Calculated properties

We ran PBEsol on CsRbK2Br4 [P2/m] and found that its lowest zone-center optical phonon frequency (negative if imaginary) is 32.21 cm⁻¹, its mean clamped-ion dielectric constant is 2.633 and its isotropically averaged refractive index n(λ → ∞) is 1.623.